First-principles data

Q: What does PBEsol give for monoclinic Ga3AlP2As2 (010) (#8) (7.9 Å film)?
A: The computed direct gap E_g,dir is 1.494 eV.

Task: estimate the PBEsol result for a (111) film of Cd (about 13 Å thick).
Answer: N(E) within ~0.2 eV of E_F 0.356 states/eV per atom